[DFT-r2SCAN] RaRu2As2 [No. 139]: E_form = -0.75 eV/atom
[DFT-r2SCAN] LaPdCuZn [No. 160]: E_form = -0.51 eV/atom
[DFT-r2SCAN] Ba3Y2UO9 [No. 164]: average volume per atom = 16.6 Å³ per atom
[DFT-r2SCAN] Ca2Ru2Zn [No. 71]: orbital-resolved DOS at EF for Ca 3d (eV⁻¹ per Ca atom) = 0.17, orbital-resolved DOS at EF for Ru 4d (eV⁻¹ per Ru atom) = 0.47, orbital-resolved DOS at EF for Zn 3d (eV⁻¹ per Zn atom) = 0.016
[DFT-r2SCAN] La2NiRh2 [No. 64]: mean net atomic charge of La from Bader analysis = 1.32 e, mean net atomic charge of Ni from Bader analysis = -0.43 e, mean net atomic charge of Rh from Bader analysis = -1.11 e
[DFT-r2SCAN] VCrFe14 [No. 65]: absolute value of the nuclear quadrupole coupling constant of chromium = 4.81 MHz, highest-frequency Cr NQR line = 2.68 MHz
[DFT-r2SCAN] Mg3ZrCd4 [P4/mmm]: bare intraband plasma frequency ħω_p = 4.75 eV, minimum Drude plasma frequency over polarization directions = 4.18 eV, lowest plasmon energy ħω_pl = 10.72 eV, Q_LSP (−ε′/ε″) at 633 nm = 0.24, solar absorptance αs (opaque) = 38 %, T_vis of a 10 nm film = 20 %
[DFT-r2SCAN] YMgInGa [No. 47]: reflectivity at 450 nm = 66 %, reflectivity at 550 nm = 68 %, reflectivity at 633 nm = 67 %, reflectivity at 650 nm = 67 %
[DFT-r2SCAN] SrMgIrO6 [No. 149]: electric field gradient (EFG) Vzz at strontium nuclei = -3.41 ×10²¹ V/m², ηQ(Sr) = 0.00, absolute value of the nuclear quadrupole coupling constant of strontium = 25.2 MHz, highest-frequency Sr NQR line = 4.19 MHz, electric field gradient (EFG) Vzz at magnesium nuclei = 0.26 ×10²¹ V/m², ηQ(Mg) = 0.00
[DFT-r2SCAN] Sc3Mg2Pd2 [No. 12]: orbital-resolved DOS at EF for Sc 3d (eV⁻¹ per Sc atom) = 1.07, orbital-resolved DOS at EF for Pd 4d (eV⁻¹ per Pd atom) = 0.12
[r²SCAN+rVV10] Na2LiPuI6 [R3]: distance to the convex hull = 24 meV/atom, E_coh = 3.03 eV/atom, density ρ = 4.77 g/cm³, formation energy per atom including spin-orbit coupling = -1.378 eV/atom
[r²SCAN+U] Sr2InMoO6 [I4/mmm]: distance to the convex hull = 48 meV/atom, density ρ = 5.95 g/cm³